First-principles data

At the ωB97M-V/SMD//B3LYP-D4 level, the fourth transition state in the aqueous cleavage of the Si-N bond of Si(NH2)2F-NHSiH3 (a cluster model of silicon nitride) by water (helped by ethylenediamine) (3 further explicit waters, etchant at 1 mol/L, associative path; at this point: Si-N breaks) shows a Si(central)–N(leaving) Wiberg index of 0.19, a net atomic charge of the silicon centre from intrinsic atomic orbitals of 1.84 e and an IAO partial charge of the leaving nitrogen atom of -0.99 e.
At the ωB97M-V/SMD//B3LYP-D4 level, the transition state in the aqueous cleavage of the Si-N bond of Si(CH3)3-NHSiH3 (a cluster model of SiCN) by H3PO4 (3 further explicit waters, etchant at 1 mol/L, direct path with no adduct; at this point: Si-O forms and Si-N breaks) shows a Si(central)–N(leaving) Wiberg index of 0.47, a net atomic charge of the silicon centre from intrinsic atomic orbitals of 1.47 e, an IAO partial charge of the leaving nitrogen atom of -0.92 e and a Wiberg index of the developing Si···O bond of 0.18.
According to ωB97M-V/SMD//B3LYP-D4, the fifth intermediate in the aqueous cleavage of the Si-N bond of Si(NH2)2F-NHSiH3 (a cluster model of silicon nitride) by HF2⁻ (1 further explicit water, etchant at 1 mol/L, associative path; at this point: adduct) has a Si(central)–N(leaving) Wiberg index of 0.33, a net atomic charge of the silicon centre from intrinsic atomic orbitals of 1.85 e and an IAO partial charge of the leaving nitrogen atom of -0.94 e.
According to ωB97M-V/SMD//B3LYP-D4, the intermediate that forms as the OH⁻ ion splits the Si–N bond of an aqueous Si(CH2SiH3)(OH)2-NHSiH3 cluster used to model SiCN (3 further explicit waters, etchant at 1 mol/L, associative path; at this point: adduct) has a Si(central)–N(leaving) Wiberg index of 0.70, a net atomic charge of the silicon centre from intrinsic atomic orbitals of 1.72 e and an IAO partial charge of the leaving nitrogen atom of -1.16 e.
At the ωB97M-V/SMD//B3LYP-D4 level, the third transition state in the aqueous cleavage of the Si-N bond of Si(NH2)3-N(SiH3)2 (a cluster model of silicon nitride) by F⁻ with NH4⁺ (3 further explicit waters, etchant at 1 mol/L, its parts already together, associative path; at this point: Si-F forms) shows a Si(central)–N(leaving) Wiberg index of 0.64, a net atomic charge of the silicon centre from intrinsic atomic orbitals of 1.72 e, an IAO partial charge of the leaving nitrogen atom of -1.33 e and a Wiberg index of the developing Si···F bond of 0.19.
According to ωB97M-V/SMD//B3LYP-D4, the first transition state in the aqueous cleavage of the Si-N bond of Si(OSiH3)2(NH2)-NHSiH3 (a cluster model of silicon oxynitride) by F⁻ (3 further explicit waters, etchant at 1 mol/L, associative path; at this point: Si-F forms) has a Si(central)–N(leaving) Wiberg index of 0.77, a net atomic charge of the silicon centre from intrinsic atomic orbitals of 1.82 e, an IAO partial charge of the leaving nitrogen atom of -1.19 e and a Wiberg index of the developing Si···F bond of 0.13.
At the ωB97M-V/SMD//B3LYP-D4 level, the second transition state for cleavage of the Si-N bond in the silicon nitride cluster model Si(NHSiH3)3-NH2 by aqueous H2PO4⁻ (3 further explicit waters, etchant at 1 mol/L, associative path; at this point: Si-N breaks) shows a Si(central)–N(leaving) Wiberg index of 0.14, a net atomic charge of the silicon centre from intrinsic atomic orbitals of 1.75 e and an IAO partial charge of the leaving nitrogen atom of -0.83 e.
According to ωB97M-V/SMD//B3LYP-D4, the first intermediate in the aqueous cleavage of the Si-N bond of SiF-NH at a corner of the cage Si4(NH)6, whose other corners bear H (a cluster model of silicon nitride) by HF2⁻ (3 further explicit waters, etchant at 1 mol/L, associative path; at this point: adduct) has a Si(central)–N(leaving) Wiberg index of 0.72, a net atomic charge of the silicon centre from intrinsic atomic orbitals of 1.86 e and an IAO partial charge of the leaving nitrogen atom of -1.18 e.